| compound | case | method | bond length averaged over the stretching bonds [angstrom] |
|---|---|---|---|
| Q³ α-cristobalite SiO2(101) surface (4.9 SiOH nm⁻²) | band of the Si-O stretch of OH bonded to Si (mixed with the motion of the slab's own bonds; the higher in wavenumber of 2 such; 2 modes per cell) at the reacting site before the step O-HfCl3* + HCOOH → O-HfCl2(O2CH)* + HCl (earlier: HfCl4 binds at O-H and loses Cl as HCl), 1.6 nm² surface cell | PBEsol | 1.623 |